Computed values

- InGaZnO₄ in the amorphous phase, O atom (bonded to 3 In and 1 Ga; 2.98 Å from the defect) at interstitial H (charge -1; as H on metal; nearest metals Zn at 1.6 Å, In at 2.1 Å, Zn at 2.8 Å, In at 3.0 Å and Ga at 3.3 Å): LAK on r2SCAN geometries (remark: such values missed their lab check; a learned potential made the glass; usually not the lowest form at this charge) ¹⁷O QCC (C_Q) 3.38 MHz
- a-In–Ga–Zn–O with cation ratio In:Ga:Zn = 1:1:4, O atom (bonded to 2 Ga and 1 Zn; 3.82 Å from the defect) at interstitial H (charge +1; as a hydroxyl; nearest metals Zn at 2.5 Å, In at 2.6 Å, Ga at 2.7 Å, In at 2.8 Å and Zn at 2.9 Å): r2SCAN (remark: such values missed their lab check; a learned potential made the glass) ¹⁷O QCC (C_Q) -4.59 MHz, asymmetry parameter of the nuclear quadrupole interaction 0.32